Calculated properties

rock-salt AlAs (Fm-3m), (110) surface, 13.0 Å film | SCAN | work function 4.80 eV
cobalt monoaluminide, thin film exposing the (110) face, thickness of about 8 Å, with substitution of the outermost Al by Pt | DFT (LDA) | work function 5.58 eV
Ta3CN2 (Amm2), (010) slab, thickness t = 9.0 Å | DFT-PBEsol | work function 4.67 eV
Ti2CoCu (P21/m), (010) slab, thickness t = 4.5 Å | DFT (LDA) | work function 4.00 eV
TiW2 (C2/m), (110) slab, thickness t = 7.8 Å | r²SCAN+SOC | work function 3.90 eV
FeSi-type RuSi (P213), (001) surface, 9.4 Å film | hybrid DFT (HSE06) | work function 4.82 eV
PdPt, thin film exposing the (101) face, slab thickness ca. 11 Å, Miller indices {111} referred to the underlying cubic lattice | DFT-PBE | work function 5.43 eV
Ni3Ga4 (C2/m), (001) slab, thickness t = 9.1 Å | r²SCAN+rVV10 | work function 4.56 eV
Ge3H, atomically thin sheet, Cl substitution at the outermost H sites | DFT-PBE | work function 5.86 eV
W2Ni3Si Laves phase, (10-10) slab, thickness t = 12.3 Å | DFT-PBEsol | work function 4.38 eV
MgGaN (P4/nmm), (100) slab, thickness t = 4.8 Å | DFT-PBEsol (remark: doubtful) | work function 4.17 eV
ordered Mg0.75Cd0.25, thin film exposing the (10-11) face, thickness of about 7 Å, with substitution of the outermost Cd by Ag | revPBE | work function 3.19 eV